DFT results

* cubic diamond (carbon), substitutional Re dopant, charge 0, spin 1/2, about D2d symmetry, nucleus: Re with 12 C at 1.85 to 2.60 Å, part of the defect and with the most spin: PBEsol on HSE06 geometries (remark: transition-metal guests' couplings missed their lab check; the orbital term is left out, and may be large) anisotropic ¹⁸⁷Re hyperfine constant b (A∥ = a + 2b) 195 MHz
* alpha-quartz silicon(IV) oxide (space group P3221), Re dopant on a Si site, charge 0, spin 1/2, about C2 symmetry, nucleus: Re with 4 O at 1.86 to 1.89 Å, part of the defect and with the most spin: r2SCAN on HSE06 geometries (remark: transition-metal guests' couplings missed their lab check; the orbital term is left out, and may be large) anisotropic ¹⁸⁷Re hyperfine constant b (A∥ = a + 2b) -201 MHz